Calculated properties

With DFT-PBEsol, we obtain for Pt₂AgSn (Fm3̄m) an enthalpy of formation of -0.24 eV per atom.
With r²SCAN+D3(BJ), we obtain for ordered Cd₂BeS₀.₅Te₂.₅ (P3m1) (remark: doubtful: it includes the strain energy of another functional's geometry) an enthalpy of formation of -0.40 eV per atom.
Calculations on YIn₄N₅ (I4̄m2) with PET-OMat-S (machine-learned potential) yield an atomic volume of 16.6 Å³ per atom.
Calculations on LaY3O (P4/mmm) with DFT-HSE06 yield an atomic volume of 25.7 Å³ per atom.
With optB88-vdW, we obtain for ordered Hf₀.₂₅Zr₀.₅Ti₀.₂₅N (Cmmm) a calculated energy gap of 0.00 eV.
Calculations on Sr₄GeTeI₂ (P2/m) ([100] axis strained uniaxially by -1.5%) with r²SCAN-L yield an E_strain of 1.256 meV/atom and a σ_uniaxial (tensile > 0) of -0.611 GPa.
With DFT-HSE06, we obtain for CdMnTe₂ (Pmm2) (remark: not the ground state) a net magnetization of 1.25 μB/atom.
Calculations on Cr₂Mn₃Al (P4/mmm) with PET-OMat-S (machine-learned potential) (remark: without LO-TO splitting) yield a highest Γ-point phonon frequency of 372 cm^-1.
Calculations on gold difluoride (Cmce) with BEEF-vdW (remark: doubtful: it relaxed to a cell whose proportions differ from the given one's by over 8%; without LO-TO splitting) yield a highest Γ-point phonon frequency of 438 cm^-1.
With DFT-PBEsol, we obtain for scandium(III) selenide (R3̄c) (remark: doubtful) a static relative permittivity of 25.7.
Calculations on Sn3ZnO4 (Amm2) (-1% biaxial strain in the (001) plane) with HSE06+D3 yield a frequency of the lowest Γ-point optical mode (negative values denote imaginary frequencies) of 77.24 cm^-1.
With r²SCAN+D3(BJ), we obtain for K₂NaBi (F4̄3m) a calculated Eg^dir of 0.664 eV.
With DFT-r2SCAN, we obtain for Cs₂NaGaBr₆ (Fm3̄m) (in the Cs₂NaInBr₆ lattice) a calculated energy gap of 1.98 eV.
Calculations on GaCuOS (R-3m) with MACE-MPA-0 (machine-learned potential) yield an atomic volume of 13.0 Å³ per atom.
With DFT-HSE06, we obtain for Nb2PtSi2 (Immm) a frequency of the lowest Γ-point optical mode (negative values denote imaginary frequencies) of 109.7 cm^-1.
With DFT-HSE06, we obtain for Co4Ni4As3P (I4mm) (remark: doubtful: the average over energy may be far from the value at the Fermi level itself, and can even change the other way) a N(E) within ~0.4 eV of EF of 0.209 states/eV per atom.
With DFT-r2SCAN, we obtain for AuAgSe₄ (P2/c) an enthalpy of formation of -0.10 eV per atom.
With rVV10, we obtain for CuC4N2H4Cl2 (C2/m) (at 6 GPa) a frequency of the lowest Γ-point optical mode (negative values denote imaginary frequencies) of 115.3 cm^-1.
Calculations on Mg2Hg2SeTe3 (P-4m2) with DFT-PBEsol yield a hole conductivity effective mass (directional harmonic mean) of 0.172 mₑ, a Hill-averaged shear modulus GH of 12.35 GPa, an aggregate Young's modulus Y (VRH) of 33.65 GPa, a C11 of 63.09 GPa and a C12 of 24.17 GPa.
With rSCAN, we obtain for ordered Sc₀.₂₅In₀.₂₅Al₀.₅N (P4̄m2) (remark: doubtful: it includes the strain energy of another functional's geometry) an enthalpy of formation of -1.21 eV per atom.
Calculations on PbSb₂SnO₆ (R3) with B1WC yield a calculated Eg^dir of 3.797 eV.
With HISS, we obtain for Mo₂Sn₃Sb (Fmm2) a N(E) within ~0.2 eV of EF of 0.283 states/eV per atom.
With DFT-HSE06, we obtain for CdYAuGa (F4̄3m) a frequency of the lowest Γ-point optical mode (negative values denote imaginary frequencies) of 87.04 cm^-1.
Calculations on Y₂ScRh₃Ni₃In₃ (Imm2) ((010)-plane biaxial strain: +1%, cell clamped out of plane) with r²SCAN+rVV10 yield a N(E) within ~0.4 eV of EF of 0.639 states/eV per atom, an E_strain of 3.144 meV/atom and an average in-plane normal stress (+ tensile, − compressive) of 2.897 GPa.